First-principles data

- bare wurtzite ZnO(10-10), C atom (in C9H17N2Zr; bonded to H, 2 C and Zr; one of 5 alike) of the adsorbed product of the step ZrCp(NMe2)3 → Zr(C5H5)(NMe2)2* + NMe2*, coverage 0.75 per nm²: PBEsol ΔSCF on r²SCAN+rVV10 geometries (remark: its lab check passed, but had no case like this; the product may have lower forms) C 1s core-level binding energy (CLBE, from the surface's pre-adsorption vacuum level, aligned to one measured peak) 290.42 eV
- amorphous Ga-Zn oxide (Ga:Zn = 1:1), O atom (bonded to 2 Ga and 1 Zn; 3.35 Å from the defect) at an O vacancy holding one H (charge +1; as H on metal; the missing O was bonded to 2 Ga and 2 Zn; nearest metals Ga at 1.8 Å, Ga at 2.1 Å, Zn at 2.4 Å, Zn at 2.4 Å and Zn at 3.5 Å): DFT (r2SCAN) (remark: not checked against measurements; a learned potential made the glass; without the cell's charged background, about 0.2 eV higher per unit of positive charge; with the core hole its sign may differ) O 1s XPS binding energy shift (initial-state approximation) referenced to the mean of all O sites in the defect-free film 0.33 eV, initial-state oxygen 1s core-electron binding energy minus that of the same atom without the defect 0.18 eV
- non-crystalline Ga-Zn oxide of metal composition Ga:Zn = 1:5, Zn atom (neighbours O at 1.94, 1.94 and 2.05 Å; H at 1.62 Å; nearest metal Zn at 2.93 Å; 1.62 Å from the defect) at an O vacancy holding one H (charge -1; as H on metal; the missing O was bonded to 5 Zn; nearest metals Zn at 2.0 Å, Zn at 2.0 Å, Zn at 2.2 Å, Zn at 2.4 Å and Zn at 2.5 Å): LAK on r²SCAN geometries (remark: such values missed their lab check; a learned potential made the glass; it may ionize in a larger cell; metals trap two of the electrons, and in HSE06 such forms are almost never as stable as charge +1) ⁶⁷Zn NQCC (C_Q) 20.5 MHz, EFG tensor asymmetry 0.34
- monoclinic HfO2, indium substitutional on hafnium complexed with a titanium substitutional on hafnium, in its lowest form at each charge: hybrid DFT (HSE06) (remark: the pair may not be bound; the supercell may bias an open shell's anisotropy; not checked against measurements) (-1/-2) charge transition level above the VBM at -1.5% hydrostatic volume change 4.134 eV, (-1/-2) charge transition level above the VBM at +1.5% hydrostatic volume change 3.986 eV, ε(-1/-2) − E_VBM at -2% biaxial (001) strain 4.310 eV, ε(-1/-2) − E_VBM at +2% biaxial (001) strain 3.864 eV, CTL (-1/-2) referenced to the valence band edge at -1% strain, uniaxial loading along [100] 4.105 eV, CTL (-1/-2) referenced to the valence band edge at +1% strain, uniaxial loading along [100] 3.994 eV
- F diffusion along the coincidence interface of Ru(0001) with Si-terminated 3C-SiC(111), matched at 4:3 surface cells, rotated by 30°, SiC strained by 1.4% and 1.4%: DFT (r2SCAN) (remark: this method missed its lab check; an idealized interface; not relaxed in its magnetic state) F_Ru–V_Ru pair migration barrier along [2-1-10] 2.45 eV, F_Ru–V_Ru pair migration barrier along [01-10] 2.45 eV
- low-density a-InGaZnO4 (ρ = 5.24 g/cm³), O atom (of a hydroxyl; neighbours In at 2.13 Å (which has 5 O), In at 2.19 Å (6 O); H at 0.987 Å; 0.99 Å from the defect) at interstitial H (charge +1; as a hydroxyl; nearest metals In at 2.6 Å, In at 2.6 Å, In at 2.9 Å, Ga at 3.1 Å and In at 3.1 Å), 1 eV broadening, energy scale calibrated to ZnO's measured peak: r²SCAN with a full core hole (remark: not checked against measurements; a learned potential made the glass) O K-edge σ_abs at peak 1 of 2 0.91 Mb, σ_peak (O K-edge, 2nd of 2 peaks) 1.48 Mb
- wurtzite GaN (P63mc), lithium substitutional on gallium complexed with a tin substitutional on gallium, charge -1, Cs symmetry, local vibrational mode: the 6th highest of 9, mainly a stretch of N-Li, in a phonon gap: DFT (r2SCAN) (remark: its lab check passed, but had no case like this) harmonic frequency ω 500 cm-1, harmonic mode frequency ω (defect Li as ⁶Li instead of ⁷Li) 502 cm-1, ν̃_harm (¹⁴N → ¹⁵N at an N 2.03 Å from the defect Li) 492 cm-1
- O_i defect in amorphous Ga-Zn oxide, cation ratio Ga:Zn = 1:2, at a site where it rests at charge 0 as a peroxide ion, with O bonded to Zn at 1.97 Å, Ga at 2.21 Å, Zn at 2.24 Å, and O bonded to Zn at 1.93 Å, Zn at 2.00 Å, Fermi level at the conduction band minimum, against ½O2: DD-PBE0 (remark: a learned potential made the glass; not checked against measurements, and a related check on crystals missed; one site in one model; includes a lasting rearrangement of the glass) energy required to form the defect in charge state -2 -3.04 eV
- Si(110), with one H on each top Si atom, ordered monolayer of the alkyne C6H10 (Si-H* + R-C≡CH → Si-CH=CHR*, R = butyl): BEEF-vdW on rev-vdW-DF2 geometries (remark: this kind of calculation missed its lab check) grafting density that minimizes the energy per molecule (candidates 3.19 and 4.79) 3.19 molecules/nm²
- non-crystalline In-Zn oxide of metal composition In:Zn = 2:1, O atom (neighbours Zn at 1.98 Å (which has 4 O), Zn at 2.00 Å (4 O), Zn at 2.16 Å (4 O), In at 2.20 Å (5 O); 1.61 Å from the defect) at an O vacancy (charge +2; the missing O was bonded to 1 In and 3 Zn; nearest metals Zn at 1.8 Å, Zn at 2.0 Å, In at 2.7 Å, Zn at 2.7 Å and In at 3.3 Å): r²SCAN with half a core hole (remark: such values missed their lab check; a learned potential made the glass) shift in the O K-edge absorption threshold with respect to the same atom without the defect 0.31 eV, change in oxygen K-edge X-ray absorption centroid energy from that of the same atom without the defect -0.26 eV
- zinc blende AlN co-doped with 4.17% B and 4.17% Gd on the cation sites, stress-free, one quasi-random Al44B2Gd2N48 cell: DFT (LDA) (remark: not checked against measurements) lattice parameter a 4.350 Å
- ZrF3-NHZr(OH)3 + OH⁻ reaction in water (Zr–N cleavage, cluster model of an oxidized Zr nitride surface), 3 further explicit waters, etchant at 1 mol/L, hydrolysis: ωB97M-V/SMD//B3LYP-D4 (remark: this method missed its lab check; the metal has fewer neighbors than in many solids, so may react far more easily than its film; the metal may hold too few waters; ωB97M-V's barriers on metals are below measured ones; forms with a further bridge, which can be much lower, were left out) activation free energy at 25 °C (largest rise from the reactants or any earlier minimum) 81.9 kJ/mol, lg(k/s⁻¹) per bond from Eyring theory at 25 °C and c(etchant) = 1 mol/L -1.6